Task: estimate the HSE06 result for Sr3Ba3P3ICl2 (space group No. 8) (-3.6% (001) biaxial strain).
Answer: lattice constant a 7.639 angstrom, b-axis length 13.23 angstrom, unit-cell edge length c 8.283 angstrom, crystallographic density Dx 4.026 g/cm3, avg. NN distance rNN 3.065 angstrom and distance from chlorine to the closest atom in its first coordination shell 3.280 angstrom

Task: estimate the PET-OMAD-S (machine-learned potential) result for Ga3Ag (space group No. 123).
Answer: atomic volume 17.3 A^3/atom